- PtSi3C3Sn [Pm]: PET-OMAD-S (machine-learned potential) E$_f$ 0.16 eV per atom
- monoclinic HfZrPtSe$_6$ [Cm]: r2SCAN+SOC (remark: doubtful: it includes the strain energy of another functional's geometry) E$_f$ -1.14 eV per atom
- tetragonal CaTi$_2$Pt$_3$ [P4/mmm]: GGA-PBEsol E$_f$ -0.85 eV per atom
- orthorhombic TiAl$_3$ [Pmmm]: BEEF-vdW lowest ω$_{opt}$(Γ) (< 0 if imaginary) 108.5 1/cm